Task: estimate the r2SCAN+rVV10 result for boron oxide (B2O3) (space group R-3c) (biaxially strained by +3% in the (0001) plane, cell otherwise fixed).
Answer: mean electron effective mass 0.62 m_e

Task: estimate the DFT-r2SCAN result for a 2D sheet of SnGe5Te3Se3.
Answer: mean electron effective mass 0.17 m_e

Q: What does rev-vdW-DF2 give for lead titanate (PbTiO3) (space group Pm-3m) (5 GPa) (remark: doubtful)?
A: The mean electron effective mass is 0.65 m_e.

Q: What does DFT-PBEsol give for Tl2InI3 (space group Cmmm) (3 GPa) (remark: doubtful: the gap is so narrow that the bands may be inverted)?
A: The mean electron effective mass is 0.24 m_e.

Q: What does DFT-PBEsol give for a 2D sheet of ordered AlSe0.5S0.5 (both in-plane lattice constants changed by +1%)?
A: The mean electron effective mass is 0.49 m_e.

Task: estimate the DFT-PBEsol result for Y3Sc2GaN6 (space group Cm).
Answer: mean electron effective mass 0.21 m_e

Task: estimate the DFT-r2SCAN result for LaScAl2O6 (space group I-42m).
Answer: mean electron effective mass 1.29 m_e

Task: estimate the PBE+D3 result for cubic LaAlO3 (space group Pm-3m) (-1.5% uniaxial strain along [110]).
Answer: mean electron effective mass 0.53 m_e

Q: What does DFT-PBE give for 2H-YCuO2 (12 GPa) (remark: doubtful)?
A: The mean electron effective mass is 0.76 m_e.

Task: estimate the GLLB-SC result for cubic calcium titanate (space group Pm-3m) (1.5 GPa).
Answer: mean electron effective mass 0.71 m_e

Task: estimate the DFT-PBEsol result for ordered Hf0.5Zr0.5O2 (space group Pc) (under biaxial strain of -1.5% in the (001) plane).
Answer: mean electron effective mass 1.98 m_e

Task: estimate the DFT-PBE result for sodium indate (NaInO2) (space group C2/m) (in the NaFeO2 lattice).
Answer: mean electron effective mass 0.31 m_e

Q: What does rev-vdW-DF2 give for SnCd3Br8 (space group P-6m2)?
A: The mean electron effective mass is 0.36 m_e.

Q: What does DFT-r2SCAN give for MoSeTe (space group P-6m2)?
A: The mean electron effective mass is 0.70 m_e.

Task: estimate the DFT-PBE result for LiPb2O6I (space group Fm-3m) (-3% biaxial strain in the (111) plane).
Answer: mean electron effective mass 0.86 m_e

Q: What does PBE+D3(BJ) give for sulfur (S) (space group P3221)?
A: The mean electron effective mass is 1.29 m_e.

Task: estimate the TPSS result for cesium niobate (CsNbO3) (space group Amm2).
Answer: mean electron effective mass 1.06 m_e

Q: What does PBE+D3(BJ) give for HfZrTi2O8 (space group Pmm2)?
A: The mean electron effective mass is 0.97 m_e.

Q: What does r2SCAN+SOC give for LiBiTi2O6 (space group R3) (under biaxial strain of +2% in the (0001) plane)?
A: The mean electron effective mass is 1.31 m_e.

Q: What does WC give for MgZnO2 (space group R-3m)?
A: The mean electron effective mass is 0.26 m_e.

Q: What does r2SCAN+rVV10 give for Cd3STe2 (space group Cm) (under biaxial strain of +2.4% in the (001) plane)?
A: The mean electron effective mass is 0.09 m_e.

Task: estimate the rev-vdW-DF2 result for WMo3Se2Te6 (space group P3m1) (remark: doubtful).
Answer: mean electron effective mass 0.50 m_e

Task: estimate the TPSS result for Si2SnGeO8 (space group Cmm2).
Answer: mean electron effective mass 0.30 m_e

Q: What does DFT (LDA) give for Na2HgO2 (space group I4/mmm) (under biaxial strain of +2.4% in the (001) plane)?
A: The mean electron effective mass is 0.63 m_e.

Q: What does DFT (LDA) give for ScBN2 (space group Pmn21)?
A: The mean electron effective mass is 0.75 m_e.

Q: What does DFT-r2SCAN give for Ba2ZrSnO6 (space group P4/mmm) (in the Pb2ZrSnO6 lattice)?
A: The mean electron effective mass is 0.33 m_e.

Q: What does r2SCAN+rVV10+SOC give for SnZnSe2 (space group P-6m2)?
A: The mean electron effective mass is 0.60 m_e.

Q: What does DFT-PBE give for CeOSe (space group F-43m) (remark: doubtful)?
A: The mean electron effective mass is 3.33 m_e.

Task: estimate the DFT-r2SCAN result for BaCaSn2O6 (space group P4/mmm) (in the BaPbSn2O6 lattice).
Answer: mean electron effective mass 0.21 m_e

Q: What does DFT-PBEsol give for Cd2MgTe3 (space group I-4m2)?
A: The mean electron effective mass is 0.10 m_e.

Task: estimate the DFT (LDA) result for PbMgSSe (space group P-6m2).
Answer: mean electron effective mass 0.36 m_e

Q: What does DFT (LDA) give for silicon nitride (Si3N4) (space group Fd-3m) (in the Ge3N4 lattice)?
A: The mean electron effective mass is 0.39 m_e.
In experiments on Si3N4 (amorphous), the electron mass is 0.5 m_e (film, approximate value).